At the r²SCAN+rVV10 level, CsGaSe2 (C2/m) shows a net moment of 0.00 μB per atom.
At the r2SCAN meta-GGA level, HfTa2C2 (P-3m1) shows a net moment of 0.00 μB per atom.
According to r2SCAN meta-GGA, Mn2FeRh4Sb (I41/amd) has a net moment of 1.87 μB per atom.
At the HSE06 hybrid DFT level, Ag24(CO4)(AsO4)6(SO4) (R3) shows a net moment of 0.00 μB per atom.
At the DFT (PBEsol) level, Ca3Y2Hf7In2Te5 (I4/mmm) shows a net moment of 0.00 μB per atom.
At the HSE06 hybrid DFT level, Sc2Hf2O7 (C2221) shows a net moment of 0.00 μB per atom.
At the r2SCAN meta-GGA level, vanadium(III) sulfide (P6322) shows a net moment of 0.20 μB per atom.
According to r2SCAN meta-GGA, HfTaN (P4/nmm) has a net moment of 0.00 μB per atom.
According to HSE06 hybrid DFT, MgAl3GeAsTe2 (P21) has a net moment of 0.00 μB per atom.
At the r2SCAN meta-GGA level, Ba2PdHfO6 (Fm-3m) shows a net moment of 0.00 μB per atom.
According to r²SCAN+rVV10, KNaZn2P2 (P-3m1) has a net moment of 0.00 μB per atom.
According to r2SCAN meta-GGA, NaLuCl4 (Pbcn) has a net moment of 0.00 μB per atom.